Simulation summary

When Ca2Cu [Pnma] is calculated with DFT-r2SCAN, the volumetric mass density is 2.599 g/cm³, the average nearest-neighbor distance is 2.828 Å, the a-axis length is 6.076 Å, the b-axis lattice constant is 4.172 Å, the c-axis lattice parameter is 14.49 Å and the average distance between Cu and its 2 nearest neighbours is 2.476 Å.
We ran r2SCAN+rVV10 on Mo₃SeS₃Te₂ [Cm, monoclinic] and found that its volumetric mass density is 6.402 g/cm³, its average nearest-neighbor distance is 2.493 Å, its a-axis length is 13.19 Å, its b-axis lattice constant is 3.317 Å, its c-axis lattice parameter is 10.08 Å and its lattice parameter β (conventional cell) is 122.4 °.
When ordered Hf₀.₅Zr₀.₅TiSnS₆ [P1, triclinic] is calculated with rev-vdW-DF2, the volumetric mass density is 4.172 g/cm³, the average nearest-neighbor distance is 2.476 Å, the a-axis length is 6.817 Å, the b-axis lattice constant is 7.161 Å, the c-axis lattice parameter is 9.363 Å and the average distance between Hf and its 6 nearest neighbours is 2.546 Å.
When CaCu₃Si₂Ge₂O₁₂ [C2/m, monoclinic] is calculated with DFT-HSE06, the volumetric mass density is 5.862 g/cm³, the average nearest-neighbor distance is 1.871 Å, the a-axis length is 9.988 Å, the b-axis lattice constant is 7.080 Å, the c-axis lattice parameter is 7.066 Å and the lattice parameter β (conventional cell) is 135.0 °.
We ran DFT-r2SCAN on Hf₃SnS₈ [R3̄m, rhombohedral] and found that its volumetric mass density is 5.420 g/cm³, its average nearest-neighbor distance is 2.551 Å, its a-axis length is 7.317 Å, its c-axis lattice parameter is 18.05 Å, its average distance between Sn and its 6 nearest neighbours is 2.578 Å and its average distance between Hf and its 6 nearest neighbours is 2.550 Å.
When Fe₅CoPtNi₅ [Cm, monoclinic] is calculated with DFT-PBEsol, the volumetric mass density is 10.22 g/cm³, the average nearest-neighbor distance is 2.447 Å, the a-axis length is 10.69 Å, the b-axis lattice constant is 3.583 Å, the c-axis lattice parameter is 7.849 Å and the lattice parameter β (conventional cell) is 116.6 °.
When ordered LaAl₀.₂₅In₀.₇₅Se₂ [Cm, monoclinic] is calculated with DFT-HSE06, the volumetric mass density is 6.200 g/cm³, the average nearest-neighbor distance is 2.740 Å, the a-axis length is 11.96 Å, the b-axis lattice constant is 8.661 Å, the c-axis lattice parameter is 10.01 Å and the lattice parameter β (conventional cell) is 126.4 °.
We ran DFT-PBEsol on HfZr3Ti4Mn4Ru4 [P-43m] and found that its volumetric mass density is 8.895 g/cm³, its average nearest-neighbor distance is 2.675 Å, its a-axis length is 6.185 Å, its average distance between Zr and its 8 nearest neighbours is 2.680 Å and its average distance between Hf and its 8 nearest neighbours is 2.674 Å.
We ran DFT-r2SCAN on Sr2InAuN2 [P4mm] and found that its volumetric mass density is 7.353 g/cm³, its average nearest-neighbor distance is 2.266 Å, its mean nearest-neighbor distance dNN(In) is 2.081 Å and its mean nearest-neighbor distance dNN(Au) is 2.106 Å.
We ran DFT-r2SCAN on Sr₂Sb₂O₂Se₃ [C2/m, monoclinic] and found that its volumetric mass density is 5.292 g/cm³, its average nearest-neighbor distance is 2.379 Å, its a-axis length is 13.40 Å, its b-axis lattice constant is 4.035 Å, its c-axis lattice parameter is 9.574 Å and its lattice parameter β (conventional cell) is 123.5 °.
We ran DFT-r2SCAN on CoRhZnB [P2₁, monoclinic] and found that its volumetric mass density is 9.046 g/cm³, its average nearest-neighbor distance is 2.143 Å, its average distance between Rh and its 3 nearest neighbours is 2.103 Å and its average distance between Co and its 3 nearest neighbours is 2.071 Å.
We ran DFT-PBEsol on NaLiTiF₆ [P312, trigonal] and found that its volumetric mass density is 3.073 g/cm³, its average nearest-neighbor distance is 1.944 Å, its a-axis length is 5.128 Å, its c-axis lattice parameter is 4.552 Å, its average distance between Li and its 6 nearest neighbours is 2.085 Å and its average distance between Na and its 6 nearest neighbours is 2.239 Å.